Calculated properties

| formula | space group | system | functional | formation energy [eV] |
|---|---|---|---|---|
| ordered In0.5Ga0.5N | P3m1, trigonal | neutral oxygen interstitial defect, 36-atom supercell, elemental reference states | SevenNet-l3i5 (machine-learned potential) | 0.26 |